Calculated properties

BEEF-vdW predicts that the Sr2PtZn (010) surface in P21/m (4.4 Å film) has a vacuum work function of 2.84 eV.
HSE06 predicts that the Ti2MoAu (110) surface in Fm-3m (6.7 Å film) has a vacuum work function of 4.49 eV.
r²SCAN gives the In5P3As2 (100) surface in C2 (4.7 Å film) a vacuum work function of 4.35 eV.
WC gives the HfMoAs (10-10) surface in P-62m (6.1 Å film) a vacuum work function of 3.80 eV.
HSE06 gives the (0001) surface of Ag6Al in R-3 (11.6 Å film) a vacuum work function of 4.49 eV.
r²SCAN predicts that the CaCrO3 (001) surface in Pnma (10.5 Å film) (remark: not the ground state) has a vacuum work function of 5.14 eV.
r²SCAN predicts that the SnGeTe3 (010) surface in Ima2 (18.9 Å film) (remark: doubtful) has a vacuum work function of 4.46 eV.
HSE06 predicts that the (100) surface of IrPdZnSn in I-4m2 (6.2 Å film) has a vacuum work function of 4.47 eV.
HSE06 predicts that the MnCo3Ga4 (110) surface in P4/mmm (3.9 Å film) (remark: doubtful) has a vacuum work function of 4.16 eV.
PBEsol+SOC predicts that a film, in (0001) orientation, of Ru2IrO6 (about 8 Å thick ({111} on the underlying cubic axes)) has a vacuum work function of 5.37 eV.
HSE06 predicts that the Mg3IrCu (010) surface in Cmcm (16.4 Å film) has a vacuum work function of 2.94 eV.
rev-vdW-DF2 gives the LaIr2GaGe (100) surface in P4/nmm (8.4 Å film) a vacuum work function of 4.04 eV.
HSE06 gives the Mg4AlSn (101) surface in P4/mmm (7.7 Å film) (remark: doubtful) a vacuum work function of 3.46 eV.
LDA predicts that the Ni3AgSn2Sb (010) surface in Cm (8.2 Å film) has a vacuum work function of 4.76 eV.
LDA predicts that a two-dimensional (2D) nanosheet of In3Se4 in R-3m (2 layers) (remark: doubtful) has a vacuum work function of 5.22 eV.
LDA predicts that the TaIr4Al5 (101) surface in P4/mmm (8.7 Å film) has a vacuum work function of 4.49 eV.
r2SCAN+D3(BJ) gives a two-dimensional (2D) nanosheet of Ni2TeSe3 in R-3m (2 layers) a vacuum work function of 4.93 eV.
MS-PBEl gives the TiPd (010) surface in P21/m (13.6 Å film) a vacuum work function of 4.06 eV.
HSEsol predicts that a (110) film of IrPtGe4 (about 8 Å thick, with Pd for the outermost Ir) has a vacuum work function of 4.91 eV.
r2SCAN+rVV10 predicts that the VWPd4 (110) surface in P4/mmm (7.7 Å film) has a vacuum work function of 4.66 eV.
WC gives the Sc4Rh2CuZn (10-10) surface in R-3m (5.3 Å film) a vacuum work function of 2.88 eV.
HSE06 gives the Sc7Rh2Se2 (010) surface in Imm2 (21.0 Å film) a vacuum work function of 3.62 eV.
HSE06 predicts that the Y2Sb (001) surface in P4/nmm (8.4 Å film) has a vacuum work function of 2.39 eV.
optPBE-vdW predicts that the CaCu8As4 (101) surface in I4/m (3.6 Å film) has a vacuum work function of 4.71 eV.
r2SCAN+D3(BJ)-ATM predicts that the (010) surface of ZrAuGa in Pnma (8.0 Å film) has a vacuum work function of 4.25 eV.
LDA predicts that a film, in (100) orientation, of HfWO4 (about 10 Å thick ({110} on the underlying tetragonal axes)) has a vacuum work function of 5.12 eV.
HSE06 predicts that the (110) surface of Rb2AcOsO6 in Fm-3m (9.2 Å film) has a vacuum work function of 3.52 eV.
PBEsol+U gives the (100) surface of SmRh2B2C in I4/mmm (3.8 Å film) a vacuum work function of 4.00 eV.
HSE06 gives the RuRh2Pd (11-20) surface in R-3m (9.4 Å film) a vacuum work function of 4.63 eV.
r2SCAN+SOC gives the (010) surface of MgY3Ir3Zn2 in Amm2 (6.1 Å film) a vacuum work function of 3.08 eV.
PBEsol gives the Au3AgSn2 (010) surface in Cmcm (7.6 Å film) a vacuum work function of 4.11 eV.
r²SCAN predicts that the Ge3C (010) surface in Imm2 (11.8 Å film) has a vacuum work function of 4.72 eV.